Calculated properties

## NH3 adsorbed on F-bearing α-quartz SiO2(0001) (9.7 F per nm²), molecular adsorption, coverage 0.70 nm⁻²
r2SCAN+rVV10 results
deformation energy of the surface: 1.15 eV
E_def(adsorbate): 0.00 eV
interaction energy between the distorted adsorbate and distorted surface: -1.82 eV
nonlocal vdW term of the adsorption energy: -0.13 eV
ΔZPE_ads: 0.16 eV
highest harmonic wavenumber of the adsorbate: 3563 cm-1